| Formula | Method | Remark | Reaction energy for separately adsorbed reactants and products [eV] |
|---|---|---|---|
| breakup of surface-bound SiCl₂I₂ into surface-bound SiCl₂I and I fragments on (021)-oriented, Si-terminated C49 TiSi₂ (crystal axes chosen so that a < c < b) | rev-vdW-DF2 | not checked against measurements; the surface itself rearranges; a bond is so stretched that an adsorbate may be little more than its pieces | -1.50 |